Computed values

Crystal; Symmetry; Method; Calculated bandgap [eV]
trigonal Rb3EuV2O8; P-3m1; DFT-HSE06; 3.5
K2AmCl8; C2/m; DFT-HSE06; 1.8
monoclinic C12H19Cl3O2; P21; DFT-HSE06; 6.0
C18H13ClN2O; P-1; DFT-HSE06; 2.1
monoclinic C2H5LiS (lithium thioethoxide); P21/c; DFT-HSE06; 4.5
SrSn2GeBr8; P2/m; DFT-HSE06; 2.5
monoclinic CaCrO(PO4); C2/c; DFT-HSE06; 3.8
triclinic K2SrF6; P-1; DFT-HSE06; 3.3